Q: What does PBEsol give for Cu2GaAlO4 (P-3m1)?
A: The calculated direct band gap is 2.168 eV.